First-principles data

TaCo2B2 (C2/m), (001) surface | r2SCAN | surface formation energy: 2.9 J/m2
HfMoTc (112) surface (Imma, no. 74) | r2SCAN | surface formation energy: 2.8 J/m2
Mg₈ZnN₆ (041) surface (C222, no. 21) | r2SCAN (remark: may be polar) | surface formation energy: 0.9 J/m2
Ba₈Ga₈O₁₉ (130) surface (C2/m, no. 12) | r2SCAN (remark: perhaps lowered by a distortion) | surface formation energy: 0.8 J/m2
Zr₃Co (101̄3) surface (P3̄m1, no. 164) | r2SCAN | surface formation energy: 1.3 J/m2
Sr₆SnO₈ (111) surface (Fm3̄m, no. 225) | r2SCAN | surface formation energy: 1.3 J/m2
Nb (Pm-3n), (111) surface | r2SCAN | surface formation energy: 2.3 J/m2 [observed: Nb (Im-3m): mean surface energy = 2.21 J/m² (at melting point, in vacuum, zero creep)]
luzonite-type In₀.₂₅Ga₀.₇₅P (110) surface | r2SCAN+rVV10 | surface formation energy: 1.0 J/m2